Simulation summary

1. IGZO in P2/m, No. 10, interstitial Ag (Ag<sub>i</sub>) diffusion, with its cations ordered, path: the lowest for long-range travel along one line, charge +1: r²SCAN (remark: a rival form or path lies close; it may have changed its form; not checked against measurements) diffusion barrier at +1.5% volume change under isotropic (hydrostatic) strain 0.397 eV, activation energy for migration under -2% biaxial strain in the (001) plane 0.456 eV, E<sub>m</sub> under [100] uniaxial stress at +1% strain 0.249 eV
2. sinoite (disilicon dinitride oxide), interstitial As (As<sub>i</sub>) diffusion, path: the lowest for long-range travel along one line, charge -1: r²SCAN (remark: a rival form or path lies close; not checked against measurements) diffusion barrier at +1.5% volume change under isotropic (hydrostatic) strain 0.678 eV, E<sub>m</sub> under [100] uniaxial stress at -1% strain 0.827 eV, E<sub>m</sub> under [100] uniaxial stress at +1% strain 0.779 eV